{"compound": "C12H10Cl2NNaO5", "space_group": "P-1", "method": "r2SCAN+rVV10", "n(C 2p) per atom summed over filled states": 2.4, "band center ε_2p − E_VBM of occupied C states [eV]": -5.88, "n(O 2p) per atom summed over filled states": 4.7, "band center ε_2p − E_VBM of occupied O states [eV]": -4.27, "n(N 2p) per atom summed over filled states": 2.7, "band center ε_2p − E_VBM of occupied N states [eV]": -6.81}
{"compound": "CaMg5Ag2", "space_group": "Immm", "method": "r2SCAN meta-GGA", "average Bader charge of Ca [e]": 1.40, "average Bader charge of Mg [e]": 1.02, "average Bader charge of Ag [e]": -3.26}
{"compound": "La-Au-Sn compound La2Au15Sn2", "space_group": "R-3m", "method": "r2SCAN meta-GGA", "calculated bandgap energy [eV]": 0.0}
{"compound": "TcH2Br6", "space_group": "C2/c", "method": "r2SCAN+rVV10", "average spin moment ms per Tc site including the moments it induces [μ_B]": 3}